Calculated properties

Crystal  Symmetry  Case  Method  Remark  Result
KRh₂As₂  I4/mmm, no. 139  (101) surface, 11.4 Å film  DFT-r2SCAN  -  vacuum work function 4.25 eV
molybdenum diphosphide  Cmc2₁, no. 36  Nb on the Mo site (Nb_Mo), 1 in 12  OFR2  doubtful: it includes the strain energy of another functional's geometry  ΔE_sub -0.39 eV
RaPo₃  P4/mbm, no. 127  -  DFT-HSE06  -  volume per atom 39.5 Å^3/atom
Ga₆AsP₅  R3, no. 146  -  WC  -  absorption edge at α = 10 μm⁻¹ 2.377 eV; R(589 nm) 36.33 %; index of refraction at 589 nm 4.027; extinction coefficient k at 589 nm 0.166; index of refraction at 193 nm 1.112; extinction coefficient k at 193 nm 2.672
BaY₄In₅  P4/mmm, no. 123  (110) surface, 5.3 Å film  DFT-HSE06  doubtful  DOS near E_F (about ±0.2 eV) 0.508 states/eV per atom
Pt₃Cu₄  R3m, no. 160  (112̄0) surface, 6.7 Å film  DFT-HSE06  -  vacuum work function 4.62 eV
VCrFeSi  F4̄3m, no. 216  neutral antisite Si on the Cr sublattice (Si_Cr), 32-atom cell  DFT-PBEsol  -  mean radial displacement of the defect's first coordination shell (positive outward) 0.056 Å; maximum host-atom displacement Δr_max 0.080 Å
SiAsS  P1̄, no. 2  freestanding sheet, 1 layer  rev-vdW-DF2  -  electron effective mass m* 0.28 m0
cubic Laves phase CePt₂  -  La on the Ce site (La_Ce), 25% La  DFT-r2SCAN  doubtful: the cells may be in different spin or electronic states, so their differences needn't come from the stated change  total magnetic moment per cell 3.096 μ_B; highest spin magnetic moment among all atomic sites 0.992 μ_B
In₄Sb₄Se₃S  Cm, no. 8  -  rev-vdW-DF2  -  electron effective mass m* 0.64 m0
Bi₇SbS₁₂  Pm, no. 6  -  PBEsol+D3(BJ)  doubtful: it includes the strain energy of another functional's geometry  ΔE_f -0.54 eV/atom
Ga2Al4AsSb5  C2  neutral Al vacancy (next to 4 Sb), 36-atom cell  DFT-r2SCAN  -  calculated largest E_g near the Fermi energy 0.604 eV; calculated E_gap (HOMO-LUMO) 0.000 eV
ZrTaSi  I4/mmm, no. 139  (001) surface, 21.9 Å film  HSE03  -  vacuum work function 3.05 eV
Ni₆BSn₂  Fm3̄m, no. 225  -  DFT-r2SCAN  -  DOS near E_F (about ±0.4 eV) 0.566 states/eV per atom
Ba₂ScTaO₆  Amm2, no. 38  neutral antisite Sc on the Ba sublattice (Sc_Ba), 30-atom cell, from the pure elements  DFT-PBEsol  -  defect formation energy 0.70 eV
W₂Mo  Cmcm, no. 63  (001) surface, 11.1 Å film  mTASK  -  calculated electronic band gap 0.00 eV
Pd₂AuBi₄  R3̄m, no. 166  (101̄1) surface, 3.9 Å film  MACE-MPA-0 (machine-learned potential)  -  surface energy σ 0.35 J/m^2
tetragonal scheelite lutetium orthoniobate  -  (001) surface, 5.4 Å film  HISS  -  VBM depth below vacuum 9.13 eV
Yb₂RuH₆  Fm3̄m, no. 225  neutral Yb vacancy (V_Yb), 36-atom cell  PBEsol+SOC  4f levels left out; 4f moments left out  total magnetic moment per cell 1.971 μ_B; highest spin magnetic moment among all atomic sites 0.391 μ_B; highest atom-resolved orbital moment m_L in absolute value 0.061 μ_B
TaNb₁₅  Cmmm, no. 65  neutral antisite Ta on the Nb sublattice (Ta_Nb) (site 2 of 7), 32-atom cell, Nb-rich  DFT-HSE06  doubtful: it includes the strain energy of another functional's geometry  defect formation energy -0.07 eV
Pt13Ag3  P-6m2  Ni substituting for Pt (next to 2 Ag and 10 Pt), 1 in 26  PET-OMat-S (machine-learned potential)  -  ΔE_sub 0.03 eV
Ta₈V₈Fe₅Co₃  P422, no. 89  -  DFT-HSE06  -  ΔE_f 0.31 eV/atom
HfSHBr  R3m, no. 160  freestanding sheet, 2 layers  HSE06+D3  -  cleavage energy E_cl 0.42 J/m^2
ScZrRuCo  P4mm, no. 99  (110) surface, 4.5 Å film  DFT-r2SCAN  -  vacuum work function 3.84 eV